C8H6EuNO8 (space group P-1), 151Eu Mössbauer spectrum by r2SCAN+rVV10 → isomer shift against EuF3 (Eu) 0.8 mm/s
ScYZn (space group Pnma) by DFT (r2SCAN) → calculated band gap 0.00 eV
BiInTe3 (space group P2_1/m) by r2SCAN shifted to the HSE06 gap + SOC → refractive index at long wavelengths 3.81, electronic permittivity 14.5, refractive index at 589 nm 3.57, birefringence at long wavelengths 1.016, birefringence at 589 nm 0.616, onset of direct absorption at 1 per μm 0.61 eV
CdCl6Mn2 (space group C2/m) by r2SCAN+U+rVV10 → volume 23.5 Å³/atom
telluropalladinite (Pd9Te4) by DFT (r2SCAN) → unscreened plasma energy of free electrons 1.57 eV, least unscreened plasma energy over polarisations 1.40 eV, lowest plasmon 16.20 eV, plasmonic quality −ε1/ε2 at 633 nm 0.34, sunlight absorbed by an opaque piece 40 %, daylight through a 10 nm film 31 %
Co3In2O8 (space group C2/m) by hybrid DFT (HSE06) → sizes of the largest moments within atomic spheres (Co) 0.28 μB, sizes of the largest moments within atomic spheres (O) 0.17 μB
Mn2Te3O8 (space group C2/c) by r2SCAN+U → bulk modulus 44 GPa
CInNb2 (space group R3m) by DFT (r2SCAN) → reflectance (450 nm) 48 %, reflectance (550 nm) 46 %, reflectance (633 nm) 48 %, reflectance (650 nm) 49 %